Computed values

r²SCAN+rVV10 predicts that Bi1 Rb2 Se4 Y1 (P2/m) (remark: without LO-TO splitting) has a highest-frequency Γ mode without LO–TO splitting of 192 cm^-1.

r2SCAN gives Ga4Al2O9 (P-3c1) a first moment of the normalized gallium partial phonon density of states of 242 cm^-1, a first moment of the normalized aluminum partial phonon density of states of 418 cm^-1 and a first moment of the normalized oxygen partial phonon density of states of 506 cm^-1.